Calculated properties

Crystal  Symmetry  System  Functional  Remark  Result
4H-SiC  P63mc  B on Si's site next to Mg on Si's site, 4H polytype, charge 0, C1 symmetry, local vibrational mode: the highest of 3, mostly of atoms other than the defect's B, in a phonon gap  r²SCAN  its lab check passed, but had no case like this; the ground state's spin is unsure  harmonic wavenumber 702 cm-1; harmonic wavenumber (¹⁰B in place of ¹¹B at the defect's B) 705 cm-1
a shorted capacitor of polar (Pca21) ZrO2 (111) between Ru(0001) electrodes  -  6 cation planes thick, hcp Ru strained to fit the film, abrupt single-domain model, polarization counted from cubic fluorite, with 1/2 O added for each outermost cation at its top interface, polarized toward the top interface  PBEsol on r²SCAN+rVV10 geometries  not checked against measurements; includes any change in the interface's reconstruction  energy change from the stoichiometric interface (relative to O2 at 0 K, uncorrected) -3.07 eV per O added
Ca,W-codoped polar orthorhombic ZrO2 (Pca2₁) with 6.25% Ca and 6.25% W on the cation sites  -  stress-free cell, one SQS of composition Zr28Ca2W2O64, uniform +P to -P reversal, polar ↔ spacer layers  r²SCAN+rVV10  -  volume per cation site (at the transition state) 34.22 Å³; calculated band gap (at the transition state) 3.0 eV
diamond cubic Si  Fd-3m  Al on Si's site next to Sn on Si's site, net spin 1 μB at charge 0 and 0 μB at charge -1  DD-r²SCAN  the pair isn't bound at some charges  mass-weighted displacement ΔQ between the charge states (0/-1) 1.21 amu^½ Å; largest displacement of an atom between the charge states (0/-1) 0.06 Å
gas-phase formation of SiBr3SCH3 and HBr from SiBr4 and CH3SH by protonolysis  -  -  ωB97M-V//ωB97X-D3(BJ)  -  Eckart tunneling factor at the highest transition state (100 °C) 1.1; Eckart tunneling factor at the highest transition state (200 °C) 1.1; Eckart tunneling factor at the highest transition state (300 °C) 1; Eckart tunneling factor at the highest transition state (400 °C) 1
diffusive transport of boron along the Ir(111)/TiN(111) coincidence interface (TiN terminated by Ti)  -  16:13 lattice match, 13.9° rotation, strains of 0.8% and 0.8% in TiN  RPBE  the same calculation in r2SCAN missed its lab check; an idealized interface  activation energy including any defect formation (along [-101]) 2.14 eV; activation energy including any defect formation (along [1-21]) 2.14 eV; activation energy in the easiest direction minus the bulk's -0.12 eV; activation energy in the easiest direction minus the bulk's, plus the segregation energy -0.88 eV
unsupported 6-cation-layer ZrO2 (001) slab cleaved from the antipolar Pbca phase  -  both faces clean, 1 O vacancy and 2 substitutional La (Zr site, mid-film) per 53 Å² cell, (hkl) in the 10.1 × 5.3 × 5.1 Å setting  r²SCAN on r²SCAN+rVV10 geometries  not checked against measurements; the doped film is only metastable  solution energy (taking up hexagonal La2O3 and giving off monoclinic ZrO2) 0.374 eV per La; magnitude of the change on doping in the vacuum-level step 0.48 eV
Cu at the coincidence interface between Ir(111) and bilayer graphene  -  1 solute per 0.83 nm², 13:16 surface-cell coincidence, twist 13.9°, graphene strain -0.5% and -0.5%  rev-vdW-DF2  not checked against measurements; an idealized interface, with no sites tried inside the graphene  segregation energy from a substitutional site in bulk Ir (negative if bound) (most stable site) -0.39 eV
Si2N2O  Cmc2_1, #36  complex formed by antisite N on the O sublattice and antisite N on the O sublattice, charge state +2  r²SCAN  such values missed their lab check  initial-state N 1s binding-energy shift from the perfect crystal (mean over 2 atoms 3.6 Å from the defect's centre) 1.65 eV; initial-state O 1s binding-energy shift from the perfect crystal (one atom 3.9 Å from the defect's centre) 1.20 eV; initial-state N 1s binding-energy shift from the perfect crystal (mean over 2 atoms 4.0 Å from the defect's centre) 1.62 eV
elementary step SiCHCH2* → CH2CH* + Si* on the Al/Cu-terminated η2-CuAl(001) surface, with cell axes ordered b < c < a  -  -  rev-vdW-DF2  not checked against measurements  reaction energy (each species adsorbed separately) -0.23 eV
the gas-phase ligand exchange Ti(CH3)Cl3 + SiH3N(CH3)2 → Ti(N(CH3)2)(CH3)Cl2 + SiH3Cl  -  -  ωB97X-D3(BJ)  -  reaction entropy at 298 K and 1 bar 0.3 J/(mol K); zero-point contribution to the reaction enthalpy -0.9 kJ/mol
the reaction CH3NC(CH3)NCH2* → CH3NC(CH3)NCH* + H* on Al/Ru-terminated RuAl(110)  -  -  rev-vdW-DF2  not checked against measurements  reaction energy (each species adsorbed separately) -0.53 eV
(111)-oriented polar orthorhombic HfO2 (space group Pca2_1) between short-circuited (0001)-oriented ruthenium electrodes  -  6 cation planes thick, hcp Ru strained to fit the film, abrupt single-domain model, polarization counted from cubic fluorite, with 1/2 N added for each outermost cation at its top interface, polarized away from the top interface, planes counted from the interface that the polarization points away from  r²SCAN+rVV10  not checked against measurements  density of states at the Fermi level in cation plane 1 0.035 per eV per cation; density of states at the Fermi level in cation plane 2 0.0018 per eV per cation; density of states at the Fermi level in cation plane 3 0.00013 per eV per cation; density of states at the Fermi level in cation plane 4 0.00030 per eV per cation; density of states at the Fermi level in cation plane 5 0.0056 per eV per cation; density of states at the Fermi level in cation plane 6 0.12 per eV per cation
clean TiN(100) surface  -  one impact of a neutral 25 eV H atom, incident along the normal, aimed at a point 0.1 Å from the highest Ti atom, on a line that passes 0.10 Å from Ti 0.2 Å below the top and 0.10 Å from N 2.2 Å below the top, slab at 0 K, at the moment of the greatest force on the projectile  r²SCAN  not checked against measurements; the pseudopotentials make the closest collision's repulsion too high; one trajectory, not a mean; leaves out the loss to the electrons, which may be larger  potential energy (relative to the slab at rest and the projectile far away) 24.36 eV
Ru(acac)2(CO)2* → Ru(acac)(CO)2* + acac* step on Ru(0001) with 5.0 H per 100 Å² preadsorbed  -  1.59 nm² cell, acac: acetylacetonate  rev-vdW-DF2  the search may have missed a lower arrangement of the layer; DFT didn't follow the whole path  Ru-O distance in the transition state (breaking bond) 2.09 Å; magnitude of the transition state's imaginary frequency (rigid slab) 125 cm-1; net Bader charge on the adsorbate in the transition state -0.97 e; zero-point correction to the forward barrier -0.04 eV
N vacancy close to the GaN(0001)/Al2SiO5 interface  -  4.1 Å into the GaN from interface 1, the Ga face, (0001), of GaN against Al2SiO5, total charge +2, reaction: H in the N vacancy → the vacancy + H on a nearby anion  r²SCAN  one path at one site in one model; only H's modes are counted; not checked against measurements  zero-point correction to the forward barrier (with hydrogen) 0.000 eV; zero-point correction to the forward barrier (with deuterium) 0.000 eV; zero-point correction to the reverse barrier (with hydrogen) -0.156 eV; zero-point correction to the reverse barrier (with deuterium) -0.110 eV; zero-point correction to the reaction energy (with hydrogen) 0.155 eV; zero-point correction to the reaction energy (with deuterium) 0.110 eV
the reaction Al(N(CH3)2)Br* → Al(N(CH3)2)* + Br* on Al-terminated D023-ZrAl3(110)  -  -  harmonic transition-state theory on r²SCAN+rVV10//rev-vdW-DF2  the same calculation in rev-vdW-DF2 missed its lab check on barriers  log10 of the forward rate constant in s⁻¹ (200 °C) 6.1; log10 of the forward rate constant in s⁻¹ (300 °C) 7.2; log10 of the forward rate constant in s⁻¹ (400 °C) 8.0; log10 of the backward rate constant in s⁻¹ (300 °C, per site at unit coverages) 10.4
pristine (110) surface of rutile TiO2  -  ordered monolayer of the thiol C7H8S (R-SH → RS* + H*, R = benzyl, H* on a surface anion), 2.61 molecules/nm², 1 per cell  rev-vdW-DF2  this kind of calculation missed its lab check; sensitive to the slab's thickness; such changes were mostly too negative  change in work function on coating (the step in the vacuum level, with no band bending) -0.58 eV
thermal ALD of TiSi2 on Si-terminated C49-TiSi2(021) (axes a < c < b) from Ti(N(CH3)2)3Cp, then Si3H8  -  doses: 10 Pa for 2 s then 100 Pa for 10 s, with 5 s purges  a mean-field microkinetic model on rev-vdW-DF2 (worse than guessing on published processes)  this model missed its lab check; the model has no sink for the precursor's carbon, so any that stays limits growth; no growth of TiSi2, with solid Si3N4 favoured; that may be false, as this functional puts deposition too far uphill  net Si growth per cycle (100 °C) 0.00 atoms/nm²; net Ti growth per cycle (100 °C) 0.00 atoms/nm²
zincblende GaAs  F-43m, #216  complex formed by C on the As site and a Li interstitial defect, charge 0, C3v symmetry, local vibrational mode: the 2nd highest of 4, 2-fold degenerate  RPBE at r²SCAN's lattice  -  harmonic wavenumber (64-site cell, one k-point) 530 cm-1
amorphous In-Zn-O with In:Zn = 5:1  -  metal atom (of those within 4 Å) whose 1s level changes most at an O vacancy (charge +2)  r²SCAN  such values missed their lab check, which had only other elements; a learned potential made the glass; some sites aren't minima in HSE06; some sites include a lasting rearrangement of the glass  size of the quadrupole coupling C_Q of ¹¹⁵In (mean over the 4 sites where it's bonded to 6 O) 224 MHz
clean MgO(100) surface  -  ordered monolayer of the alcohol C4H10O (R-OH → RO* + H*, R = butyl, H* on a surface anion), 3.79 molecules/nm², 1 per cell  rev-vdW-DF2  this kind of calculation missed its lab check; such tilts were far too large; protons moved, so the layer isn't quite the equation's product  tilt of the tails from the surface normal 68 degrees
monoclinic ZrO2  P21/c  Sr on Zr's site, net spin 0 μB at charge 0 and 1 μB at charge -1, in a metastable form at charge 0  r²SCAN  one charge is never the lowest (negative U); such values missed their lab check  effective phonon energy (charge 0, along the 0/-1 configuration coordinate) 52 meV; effective phonon energy (charge -1, along the 0/-1 configuration coordinate) 33 meV
non-crystalline SiO2 carrying 4.1 OH per nm² of surface  -  adsorbed product of the step O-H* + O-SiH2Me* → (O)2SiHMe* + H2 (earlier: SiH3Me binds at O-H and loses H as H2), adsorbed at an areal density of 0.69/nm²  r²SCAN on r²SCAN+rVV10 geometries  one small patch, and a learned potential made the glass; the surface is metastable, as it has a lower form; the product may have lower forms  shift of the vacuum level by the adsorbate (relative to the adsorbate-free surface) -0.19 eV